amorphous indium-zinc oxide (1:2 In:Zn), Zn atom (bonded to 4 O; 3.07 Å from the defect) at interstitial H (charge -1; as a hydroxyl; nearest metals Zn at 2.2 Å, In at 2.5 Å, Zn at 2.5 Å, Zn at 2.6 Å and Zn at 2.7 Å)
functional: r²SCAN
remark: such values missed their lab check; a learned potential made the glass; it may ionize in a larger cell; metals trap two of the electrons, and in HSE06 such forms are almost never as stable as charge +1; includes a lasting rearrangement of the glass
⁶⁷Zn NQCC (C_Q): -16.0 MHz
electric field gradient asymmetry parameter: 0.50

Ga_Si near the SiO₂/GaN polar-face interfaces, interface 1, GaN (0001) (Ga face)/amorphous SiO₂, d = 3.5 Å into the SiO₂, site bonded to 4 O atoms
functional: r²SCAN
remark: one site in one model; shallow levels aren't counted
most stable defect charge state with the Fermi energy at the valence-band maximum of GaN: 0.00 e
q(E_F = E_CBM), GaN: -1 e

gaseous SnH2, name: tin dihydride
functional: G0W0@ωB97X-D3(BJ)//ωB97X-D3(BJ)
binding energy of the occupied level numbered 1 from the HOMO, degenerate sets counted once: 8.9 eV

titanium monosilicide in Pnma, no. 62, aluminum dopant on a silicon site (Al_{Si}), chemical-potential range limited by precipitation of the pure elements or by vacancies forming spontaneously, without other compounds as competing phases
functional: RPBE on r2SCAN geometries
remark: not checked against measurements
defect formation energy of dissolved Al, Ti-rich chemical potentials, bulk Al reference: -0.65 eV
defect formation energy of dissolved Al, Si-rich chemical potentials, bulk Al reference: 0.83 eV

InP in F-43m, ordered alloy with Al on 1 of 8 In sites, neutral In7AlP8 cell of symmetry F-43m, in shear on (111) along [11-2], other stresses relaxed
functional: r²SCAN
separation of the indium–phosphorus neighbours most extended by the load when sheared to 17.5% strain: 2.608 Å
separation of the indium–phosphorus neighbours most extended by the load when sheared to 21% strain: 2.619 Å
separation of the indium–phosphorus neighbours most extended by the load when sheared to 24.5% strain: 2.633 Å
separation of the indium–phosphorus neighbours most extended by the load when sheared to 28% strain: 2.647 Å
separation of the indium–phosphorus neighbours most extended by the load when sheared to 31.5% strain: 2.663 Å
separation of the indium–phosphorus neighbours most extended by the load when sheared to 35% strain: 2.681 Å

hafnium orthosilicate in I4₁/amd, no. 141, copper dopant on a hafnium site (Cu_{Hf})
functional: HSE06
remark: less sure for a partly filled d or f shell; the host's gap may be too narrow; this method missed its lab check
(+/−) thermodynamic transition level above the valence band edge: 1.06 eV
(+/−) thermodynamic transition level below the conduction band edge: 6.18 eV
(−/2−) thermodynamic transition level above the valence band edge: 1.57 eV
(−/2−) thermodynamic transition level below the conduction band edge: 5.68 eV
(2−/3−) thermodynamic transition level above the valence band edge: 5.31 eV
(2−/3−) thermodynamic transition level below the conduction band edge: 1.94 eV

adsorbed O₃ → adsorbed O₂ + adsorbed O on Ir(111) bearing 2.5 Me-amd ligands per nm², 1.61 nm² cell, Me-amd: N,N'-dimethylacetamidinate
functional: r2SCAN+rVV10//rev-vdW-DF2
remark: the same calculation in rev-vdW-DF2 missed its lab check on clean surfaces' barriers; an adsorbed state may be short-lived; no saddle was found on the path
height of the proposed path's energy maximum above the individually adsorbed products: 2.24 eV

non-crystalline In–Ga–Zn oxide with [In]:[Ga]:[Zn] = 1:2:1, O atom (of a hydroxyl; neighbours Zn at 1.95 Å (which has 4 O), Zn at 1.95 Å (4 O), In at 2.64 Å (4 O); H at 0.979 Å; 0.98 Å from the defect) at interstitial H (charge -1; as a hydroxyl; nearest metals Zn at 2.3 Å, Zn at 2.4 Å, Ga at 2.6 Å, Zn at 2.8 Å and Ga at 3.1 Å)
functional: HSE06 on r2SCAN geometries
remark: such values missed their lab check; a learned potential made the glass; metals trap two of the electrons, and in HSE06 such forms are almost never as stable as charge +1; the sign means little, as η is near 1
electric quadrupole coupling constant C_Q of the O-17 nucleus: 6.06 MHz
electric field gradient asymmetry parameter: 0.79

initially bare amorphous InGaZnO4, then modified (added HBr: 3.4 per nm²), recoil ejection of Br from the surface, kick along the outward normal to the Br atom, which has 1 Br-In bond to the surface and is outermost, 1.16 nm² cell at 0 K, one trajectory after a recoil of 4.614 eV
functional: r2SCAN molecular dynamics
remark: the fragment may still share charge with the slab where its flight was stopped; a learned potential made the glass
ΔE_pot(t = 16.3 fs): 0.48 eV
ΔE_pot(t = 32.8 fs): 1.17 eV
ΔE_pot(t = 50.8 fs): 1.77 eV
ΔE_pot(t = 73.3 fs): 2.31 eV
ΔE_pot(t = 97.3 fs): 2.71 eV
ΔE_pot(t = 124.3 fs): 2.98 eV

palladium monosilicide in Pnma, no. 62, freestanding 0.84-nm-thick (100)-oriented thin film, 12 atomic layers thick, Si surface and Pd subsurface layers on each side, 0.97 Å apart before relaxation
functional: PBEsol on rescaled r2SCAN geometries
remark: not checked against measurements
formation energy per atom relative to the parent bulk crystal at 0 K: 0.392 eV per atom
excess energy per unit nominal surface area at 0 K: 1.80 J m⁻²

non-crystalline In–Ga–Zn oxide with [In]:[Ga]:[Zn] = 5:1:3, In atom (bonded to 6 O; 3.92 Å from the defect) at interstitial H (charge +1; as a hydroxyl; nearest metals In at 2.5 Å, Ga at 2.5 Å, Zn at 2.9 Å, In at 2.9 Å and In at 3.1 Å)
functional: LAK on r2SCAN geometries
remark: such values missed their lab check, which had only other elements; a learned potential made the glass; includes a lasting rearrangement of the glass
C_Q (e²qQ/h) of ¹¹⁵In: -350 MHz

amorphous indium-zinc oxide (1:3 In:Zn), O atom (of a hydroxyl; neighbours Zn at 2.07 Å (which has 5 O), Zn at 2.17 Å (4 O), In at 2.21 Å (5 O); H at 0.982 Å; 0.98 Å from the defect) at interstitial H (charge -1; as a hydroxyl; nearest metals In at 2.4 Å, In at 2.5 Å, Zn at 2.6 Å, Zn at 2.8 Å and In at 3.0 Å)
functional: LAK on r2SCAN geometries
remark: such values missed their lab check; a learned potential made the glass; it may ionize in a larger cell; metals trap two of the electrons, and in HSE06 such forms are almost never as stable as charge +1
electric quadrupole coupling constant C_Q of the O-17 nucleus: -6.36 MHz
electric field gradient asymmetry parameter: 0.52